First-principles data

Ge(110), with one H on each top Ge atom, after replacing 6.6 H per nm² by Br, removal of one surface atom as GeBr4(g), 1.36 nm² cell by RPBE//r2SCAN+rVV10 (remark: not checked against measurements; an upper bound) -> lowest removal energy found among the sites, with any ligands supplied by the surface 0.44 eV